DFT results

Crystal  System  Functional  Remark  Result
bare NiSi(010), in the setting Pnma, whose b is the shortest axis  B atom (in B2H5; bonded to 4 H and B) of reacted B2H6 (split into B2H5 (on Ni and Si) and H (on Si)), coverage 0.89 per nm²  r²SCAN+rVV10  the thin slab distorts; the surface is metastable, as it has a lower form; other products may be lower  min. B-H bond distance 1.19 Å; largest bond length d(B–H) 1.32 Å; B-B bond distance 1.75 Å; Δz above the uppermost heavy atom of the adsorbate-free surface 3.5 Å
Mo(110)-(2×1)-O (θ = 1/2, 3-fold hollow sites)  B atom (bonded to 4 H and B; 1.9 Å above the adsorbate-free surface's top heavy atom) of intact adsorbed B2H6, adsorbed at a surface density of 0.89 × 10¹⁴ per cm²  r²SCAN+rVV10  at best metastable, as a reacted form is lower  min. B-H bond distance 1.18 Å; largest bond length d(B–H) 1.31 Å; B-B bond distance 1.73 Å
amorphous InGaZnO4 with 6.9 OH per nm²  B atom (in B2H5; bonded to 3 H and B, and to O of the surface) of reacted B2H6 (split into B2H5 (on O) and H (on Ga)), coverage 0.86 per nm²  r²SCAN+rVV10  one small patch, and a learned potential made the glass; the surface is metastable, as it has a lower form; other products may be lower  min. B-H bond distance 1.20 Å; largest bond length d(B–H) 1.41 Å; B-B bond distance 1.79 Å; B–O(surf) bond length 1.36 Å; Δz above the uppermost heavy atom of the adsorbate-free surface 0.9 Å
clean monoclinic ZrO2(-111) surface  B atom (in B2H6; bonded to 4 H, and to Zr of the surface) of reacted B2H6 (rearranged), adsorbed at a surface density of 0.75 × 10¹⁴ per cm²  r²SCAN+rVV10  other products may be lower  min. B-H bond distance 1.19 Å; largest bond length d(B–H) 1.28 Å; B–Zr(surf) bond length 2.71 Å; Δz above the uppermost heavy atom of the adsorbate-free surface 1.3 Å